Calculated properties

Compound, Space group, System, Theory, Density of states within about 0.2 eV of the Fermi level [states/eV per atom]
Cr₂MoTi₂W, "C2/m, no. 12", -, OFR2, 0.543
Mo7Cu, I4/mmm, on the lattice of V7Cu, PBEsol, 0.788